First-principles data

HfTi₂ZrN₄ (P3m1, trigonal), keeping the HfTi₂MoN₄ lattice; DFT (PBEsol); DOS within ~0.2 eV of EF 0.340 states/eV per atom
NbCo (P2/m, monoclinic); DFT (r2SCAN); DOS within ~0.2 eV of EF 1.087 states/eV per atom
Ge₃S₂Se₄ (P3̄m1, trigonal); rVV10; DOS within ~0.2 eV of EF 0.295 states/eV per atom
TiPdGe (P-62m), +3.6% biaxial strain in the (0001) plane; r2SCAN-L; DOS within ~0.2 eV of EF 0.438 states/eV per atom; ΔE vs. the undeformed cell 19.17 meV atom⁻¹; mean biaxial stress (tension positive) 4.710 GPa
VCrB2 (Amm2), at 5 GPa; optB86b-vdW; DOS within ~0.2 eV of EF 0.555 states/eV per atom; average band velocity magnitude at EF 3.475 10⁵ m/s
V₇Cr (I4/mmm, tetragonal); HISS; DOS within ~0.2 eV of EF 1.011 states/eV per atom
ZnY3N (Pmmm), on the lattice of MgY3N; DFT (r2SCAN); DOS within ~0.2 eV of EF 0.657 states/eV per atom; Drude plasma energy ħω_p averaged over directions 2.892 eV; (ρλ)_avg over directions 23.18 10⁻¹⁶ Ω m²
RhCoP (F4̄3m, cubic); hybrid DFT (HSE06); DOS within ~0.2 eV of EF 0.286 states/eV per atom; average band velocity magnitude at EF 9.178 10⁵ m/s
NbPd₆Sb (P4/mmm, tetragonal); r2SCAN+SOC; DOS within ~0.2 eV of EF 0.554 states/eV per atom
Pt₃Se₄Te₂ (P3m1, trigonal), at 0.5 GPa; r2SCAN+D3(BJ); DOS within ~0.2 eV of EF 0.286 states/eV per atom
Ba₂AuCu₂ (R3̄m, rhombohedral); DFT (r2SCAN) (remark: doubtful); DOS within ~0.2 eV of EF 0.648 states/eV per atom
Mg₄RhAu (P4/mmm, tetragonal); hybrid DFT (HSE06); DOS within ~0.2 eV of EF 0.203 states/eV per atom
WPtRh (P4/nmm, tetragonal), keeping the WPtCu lattice; DFT (r2SCAN); DOS within ~0.2 eV of EF 1.090 states/eV per atom
Sc₄PSe₃ (Pm3̄m, cubic), biaxial ε∥ = -1%, (111) plane; hybrid DFT (HSE06) (remark: doubtful); DOS within ~0.2 eV of EF 0.458 states/eV per atom
Pt₄Si₃Ge (Pm, monoclinic); MS-B86bl; DOS within ~0.2 eV of EF 0.224 states/eV per atom
VMn₂ (C2/m, monoclinic); r2SCAN+rVV10 (remark: doubtful); DOS within ~0.2 eV of EF 0.553 states/eV per atom; spin polarization around the Fermi energy -16.51 %; maximum local spin moment 3.436 μB
B2 PdCu (Pm-3m); DFT (r2SCAN); DOS within ~0.2 eV of EF 0.886 states/eV per atom; average band velocity magnitude at EF 3.366 10⁵ m/s
Pt₄GeSi (P4mm, tetragonal); DFT (LDA); DOS within ~0.2 eV of EF 0.195 states/eV per atom
NiCuAl (Cmcm, orthorhombic), biaxial ε∥ = -1.2%, (010) plane; hybrid DFT (HSE06); DOS within ~0.2 eV of EF 0.214 states/eV per atom; ΔE vs. the undeformed cell 3.147 meV atom⁻¹; mean biaxial stress (tension positive) -3.692 GPa
Sc₂ZrAuCu₂Al₃ (Amm2, orthorhombic); DFT (r2SCAN); DOS within ~0.2 eV of EF 0.612 states/eV per atom
Y2ZrP3 (I4/mmm), -0.5% biaxial strain in the (001) plane; r2SCAN+SOC; DOS within ~0.2 eV of EF 0.251 states/eV per atom; ΔE vs. the undeformed cell 0.935 meV atom⁻¹; mean biaxial stress (tension positive) -1.415 GPa
HfAgPtZn (I4̄m2, tetragonal), keeping the HfRhPtZn lattice; DFT (LDA); DOS within ~0.2 eV of EF 0.532 states/eV per atom; average band velocity magnitude at EF 3.743 10⁵ m/s
SnSi2Ge3 (P3m1), -1.5% biaxial strain in the (0001) plane; DFT (PBEsol); DOS within ~0.2 eV of EF 0.125 states/eV per atom; ΔE vs. the undeformed cell 5.333 meV atom⁻¹; mean biaxial stress (tension positive) -2.292 GPa
ScPt₂Ag (I4/mmm, tetragonal); DFT (PBEsol); DOS within ~0.2 eV of EF 0.351 states/eV per atom; average band velocity magnitude at EF 6.108 10⁵ m/s; Hill shear modulus 74.80 GPa; aggregate Young's modulus Y (VRH) 197.1 GPa; single-crystal elastic constant C11 243.8 GPa; single-crystal elastic constant C12 133.1 GPa